DFT results

| compound | symmetry | case | theory | result |
|---|---|---|---|---|
| W2Mo2Se7Te | Cm | +1.5% (100) biaxial strain, out-of-plane dimension fixed | rVV10 | energy relative to the unstrained cell 5.783 meV/atom; mean in-plane stress, positive in tension 2.736 GPa |
| Fe2Ni5 | C2/m | +4.5% isotropic strain within the (001) plane | SevenNet-l3i5 (machine-learned potential) | energy relative to the unstrained cell 19.64 meV/atom; mean in-plane stress, positive in tension 5.590 GPa |
| In3PSb2 | I4/mmm | -0.8% axial strain in the [001] direction | PET-OMAD-S (machine-learned potential) | energy relative to the unstrained cell 0.463 meV/atom; uniaxial stress, positive in tension -0.772 GPa |
| zinc-blende BP | F-43m | +2.25% biaxial strain in the (001) plane | GFN1-xTB (tight binding) | energy relative to the unstrained cell 12.32 meV/atom; mean in-plane stress, positive in tension 7.098 GPa |